DFT results

perovskite SrHfO3 with 1 Bi for Sr and 1 Li for Sr in 8 formula units, lowest arrangement found, stress-free, space group Pm, pseudocubic axes a ≤ b ≤ c / PBEsol on r2SCAN+rVV10 geometries (remark: not checked against measurements) / average BEC of Li along a: 1.18 e / mean Born effective charge Z*$_{bb}$ of Li: 1.08 e / Born effective charge along c averaged over all Li ions: 1.19 e / average BEC of Hf along a: 5.75 e / mean Born effective charge Z*$_{bb}$ of Hf: 5.61 e / Born effective charge along c averaged over all Hf ions: 5.55 e